First-principles data

the reaction SiHCl3* → SiHCl2* + Cl* on Ni-terminated δ-Ni2Si(100) (axes b < a < c) precovered with 2.9 CH2CHCH2 per nm² (supercell area of 1.05 nm²) was studied in harmonic transition-state theory on rev-vdW-DF2 (remark: this method missed its lab check on clean surfaces' barriers; the barrier may be too high, as the path starts above the reactants' lowest state; the layer rearranges into a higher form than its reference, and a lower one may exist), where its common logarithm of the rate constant of the back reaction in s⁻¹ per site, at 300 °C and unit coverages equals 3.6 and its decadic logarithm of the reactive sticking coefficient at 300 °C in the absence of blocking by the layer equals -2.3.

Within harmonic transition-state theory on rev-vdW-DF2, the reaction Ru(cymene)* → Ru(cyclo[C(C(CH3)2)CHCHC(CH3)CHCH])* + H* on Ru(0001) (cymene: p-cymene) (remark: this method missed its lab check on barriers; an adsorbate's ring lies on the surface, and has nearly left its metal) is found to have a common logarithm of the rate constant of the back reaction in s⁻¹ per site, at 300 °C and unit coverages of 1.1.

the reaction Rh(EtCp)(chd)* + O* → Rh(cyclo[CH2CHCHCHCHCH])(EtCp)* + OH* on Rh(111) (chd: 1,3-cyclohexadiene) was studied in harmonic transition-state theory on r2SCAN+rVV10//rev-vdW-DF2 (remark: the same calculation in rev-vdW-DF2 missed its lab check on barriers; an adsorbate's ring lies on the surface, and has nearly left its metal; the slab's lower magnetic state isn't used), where its common logarithm of the rate constant of the back reaction in s⁻¹ per site, at 300 °C and unit coverages equals -16.8.

Within harmonic transition-state theory on r2SCAN+rVV10//rev-vdW-DF2, the reaction Al(hfac)* → Al* + hfac* on Al/Cu-terminated θ-CuAl2(101) (hfac: hexafluoroacetylacetonate) (remark: the same calculation in rev-vdW-DF2 missed its lab check on barriers; the surface itself rearranges; a much lower path may exist) is found to have a common logarithm of the rate constant of the back reaction in s⁻¹ per site, at 300 °C and unit coverages of 5.6.

Within harmonic transition-state theory on optB88-vdW//rev-vdW-DF2, the reaction IrCp(CO)2* → Ir(cyclo[CCHCHCHCH])(CO)2* + H* on Al/Ir-terminated IrAl(110) (remark: the same calculation in rev-vdW-DF2 missed its lab check on barriers; an adsorbate's ring lies on the surface, and has nearly left its metal) is found to have a common logarithm of the rate constant of the back reaction in s⁻¹ per site, at 300 °C and unit coverages of 2.5.

bond cleavage in SiH4* to yield SiH3* and H* on Mo(110) with an acetylacetonate adlayer of 2.3 ligands nm⁻² (1.75 nm² cell, acac: acetylacetonate) was studied in harmonic transition-state theory on RPBE//rev-vdW-DF2 (remark: the layer has a lower arrangement that the search missed; no saddle, as the path falls straight to the products), where its common logarithm of the rate constant of the back reaction in s⁻¹ per site, at 300 °C and unit coverages equals 10.9 and its decadic logarithm of the reactive sticking coefficient at 300 °C in the absence of blocking by the layer equals 0.0.

cyclo[C(CCH3)CHCHCHCH]* → cyclo[C(CCH2)CHCHCHCH]* + H* on Co/Si-terminated CoSi2(110) was studied in harmonic transition-state theory on optB88-vdW//rev-vdW-DF2 (remark: the same calculation in rev-vdW-DF2 missed its lab check on barriers), where its common logarithm of the rate constant of the back reaction in s⁻¹ per site, at 300 °C and unit coverages equals 10.4.

HCl(ads) → Cl(ads) + H(ads) on NbSi2(10-12) (Si termination) with 9.1 Cl nm⁻² preadsorbed (supercell area of 1.53 nm²) was studied in harmonic transition-state theory on optB88-vdW//rev-vdW-DF2 (remark: the same calculation in rev-vdW-DF2 missed its lab check on clean surfaces' barriers; the surface itself rearranges; the layer rearranges into a higher form than its reference, and a lower one may exist; the layer rearranges into a lower form than its reference; the layer has a lower arrangement that the search missed; counts from the reactant's rearranged layer; the search may have missed a lower arrangement of the layer; may include a further rebuilding of the surface), where its common logarithm of the rate constant of the back reaction in s⁻¹ per site, at 300 °C and unit coverages equals -5.5.

dissociation of adsorbed OH into H* and O* on Ir(211) at an O precoverage of 9.1 nm⁻² (supercell area of 1.09 nm²) was studied in harmonic transition-state theory on optB88-vdW//rev-vdW-DF2 (remark: the same calculation in rev-vdW-DF2 missed its lab check on clean surfaces' barriers; the layer rearranges into a lower form than its reference; the layer rearranges into a higher form than its reference, and a lower one may exist; the layer has a lower arrangement that the search missed; the search may have missed a lower arrangement of the layer), where its common logarithm of the rate constant of the back reaction in s⁻¹ per site, at 300 °C and unit coverages equals 8.3.

the surface reaction MoOBr(a) → MoBr(a) + O(a) on the Si termination of Mo3Si(110) in the presence of 17.7 preadsorbed Si atoms per nm² (supercell area of 1.35 nm²) was studied in harmonic transition-state theory on r2SCAN+rVV10//rev-vdW-DF2 (remark: the same calculation in rev-vdW-DF2 missed its lab check on clean surfaces' barriers; the surface itself rearranges; an adsorbed state may be short-lived; the saddle has no imaginary mode on a rigid slab; the search may have missed a lower arrangement of the layer), where its common logarithm of the rate constant of the back reaction in s⁻¹ per site, at 300 °C and unit coverages equals -0.9.

Within harmonic transition-state theory on optB88-vdW//rev-vdW-DF2, Co(CH2CCH2)(CO)* → Co(CO)* + CH2CCH2* on Co(0001) (remark: the same calculation in rev-vdW-DF2 missed its lab check on barriers; a ligand is bound by another atom than usual; the program warned about an electronic state; the saddle has no imaginary mode on a rigid slab) is found to have a common logarithm of the rate constant of the back reaction in s⁻¹ per site, at 300 °C and unit coverages of 12.2.

Within harmonic transition-state theory on RPBE//rev-vdW-DF2, splitting of CH2CC* into CH2* + C2* on the mixed silicon/titanium-terminated Ti5Si3(0001) surface (remark: the program warned about an electronic state; an adsorbed atom has sunk below the surface) is found to have a common logarithm of the rate constant of the back reaction in s⁻¹ per site, at 300 °C and unit coverages of -8.0.

the surface reaction SiHCl3_ad → SiHCl2_ad + Cl_ad on Si-terminated TaSi2(10-12) in the presence of 7.9 coadsorbed Br per nm² (supercell area of 1.53 nm²) was studied in harmonic transition-state theory on RPBE//rev-vdW-DF2 (remark: the surface itself rearranges; the layer rearranges into a lower form than its reference; the layer rearranges into a higher form than its reference, and a lower one may exist; the layer has a lower arrangement that the search missed; may include a further rebuilding of the surface; only an estimate, as no saddle converged), where its common logarithm of the rate constant of the back reaction in s⁻¹ per site, at 300 °C and unit coverages equals 3.9.

Within harmonic transition-state theory on rev-vdW-DF2, the Al(CH3CH(CH2)CH3)2(EtCp)* → Al(CH3CH(CH2)CH3)2* + (EtCp)* step on Al-terminated Ni2Al3(10-11) (remark: this method missed its lab check on barriers) is found to have a common logarithm of the rate constant of the back reaction in s⁻¹ per site, at 300 °C and unit coverages of 4.9 and a log10 of the reaction probability per gas-surface collision at 300 °C of 0.0.

Within harmonic transition-state theory on optB88-vdW//rev-vdW-DF2, the reaction SiH3CH3* → SiH2CH3* + H* on Si-terminated IrSi(011) (axes b < a < c) precovered with 8.9 CH3 per nm² (1.57 nm² cell) (remark: the same calculation in rev-vdW-DF2 missed its lab check on clean surfaces' barriers; the layer has a lower arrangement that the search missed; counts from the reactant's rearranged layer; the top may be too high, as its layer is in a higher form than the reactant's) is found to have a common logarithm of the rate constant of the back reaction in s⁻¹ per site, at 300 °C and unit coverages of -10.5 and a decadic logarithm of the reactive sticking coefficient at 300 °C in the absence of blocking by the layer of -20.8.

Within harmonic transition-state theory on rev-vdW-DF2, the reaction Hf(CH3)2* + H* → Hf(CH3)* + CH4* on Si-terminated HfSi(210) (axes b < c < a) (remark: this method missed its lab check on barriers; the saddle is only one stage's, and another may be higher; DFT didn't follow the whole path) is found to have a common logarithm of the rate constant of the back reaction in s⁻¹ per site, at 300 °C and unit coverages of 8.5.